Simulation summary

Crystal; Symmetry; Case; Theory; Remark; Formation energy [eV per atom]; observed
intermetallic Cu2AgSn2; #156; -; DFT (PBEsol); -; 0.03; -
Hf3SiO8; #65; Pmmn configuration; SevenNet-0 (machine-learned potential); -; -3.25; -
intermetallic Ti6Ni7Ga16; #225; -; DFT (PBE); -; -0.42; -
Ga2NP; #123; -; PET-MAD-S 1.6 (machine-learned potential); -; 0.29; -
tin sulfide SnS2; #136; -; DFT-LDA; -; -0.35; SnS2 (P-3m1): formation enthalpy = -40 kcal/mol (298 K)
MgZn5S3Se3; #6; -; DFT (PBE); -; -0.78; -
ordered Ta0.5Nb0.5P; #8; -; PET-OMat-S (machine-learned potential); -; -0.96; -
strontium calcium chromium oxide SrCaCr2O4; #139; -; DFT (PBE); not the ground state; -2.11; -
Tl2VCS; #187; FM spin arrangement; SCAN; doubtful; 0.16; -
cobalt platinum silicide CoPt2Si6; #164; -; SevenNet-l3i5 (machine-learned potential); -; -0.47; -
nickel silicide NiSi; #225; -; MACE-MPA-0 (machine-learned potential); -; 0.00; NiSi (Pnma): formation enthalpy = -83.9 kJ/mol (298 K)
intermetallic IrCu; #65; -; DFT (r2SCAN); -; 0.19; -
tin zinc oxide Sn4ZnO5; #166; -; SevenNet-0 (machine-learned potential); -; -0.89; -
ordered Mg0.5Hg0.5Se; #160; -; PET-MAD-S 1.6 (machine-learned potential); -; -0.85; -
AgAlSeS; #24; -; LAK; -; -0.87; -
palladium iridium silicide PdIrSi; #189; -; vdW-DF; doubtful: it includes the strain energy of another functional's geometry; -0.33; -
AlNO4; P63mc; -; DFT (PBE); -; -0.74; -
Ga2InBAs4; #6; -; DFT (PBEsol); -; -0.05; -
Rb5Cl4I; P4/mmm; -; PET-MAD-S 1.6 (machine-learned potential); -; -2.04; -
Cd4Zn3SeTe6; R3m; -; PET-MAD-S 1.6 (machine-learned potential); -; -0.59; -
intermetallic Ru2IrCuAl2; #123; -; SevenNet-0 (machine-learned potential); -; -0.37; -
intermetallic Fe6PtAg; #123; -; DFT (PBEsol); -; 0.16; -
AgCuAl; P3m1; -; MACE-MPA-0 (machine-learned potential); -; -0.03; -
TiMo2NiGe8; Pm; -; SCAN; doubtful: it includes the strain energy of another functional's geometry; -0.16; -
Ge3Si; P-4m2; -; r²SCAN+D3(BJ); doubtful: it includes the strain energy of another functional's geometry; 0.01; -
24R-SiC; #160; -; optB88-vdW; doubtful: it includes the strain energy of another functional's geometry; -0.27; SiC (phase not stated): formation enthalpy = -15 kcal/mol (298 K)
tantalum niobium nitride Ta2NbN3; #187; -; DFT (PBE); -; -0.97; -
Cs2Al2SO3; R-3m; -; DFT (PBE); -; -2.17; -
ordered Mg0.5Cd0.5S; #166; -; r²SCAN+D3(BJ); -; -1.25; -
ordered Cd0.5Zn0.5O; #156; -; DFT (PBEsol); -; -1.19; -
orthorhombic ZnSnN2; #33; -; PBE+D3(BJ); doubtful: it includes the strain energy of another functional's geometry; -0.04; -
intermetallic NiMn; #123; -; BLYP; doubtful: it includes the strain energy of another functional's geometry; -0.09; -